Calculated properties

At the r²SCAN level, orthorhombic potassium copper selenide (KCu8Se8) in Cmmm shows a ΔEf of -0.3 eV per atom.
At the GGA-PBEsol level, cubic titanium ruthenium telluride (TiRuTe) in F-43m shows a ΔEf of -0.6 eV per atom.
According to r²SCAN, rhombohedral ordered SrMg1.5Cd0.5 in R-3m has a ΔEf of -0.2 eV per atom.
At the GGA-PBEsol level, orthorhombic thorium magnesium carbide (ThMg3C) in Cmcm shows a ΔEf of 0.1 eV per atom.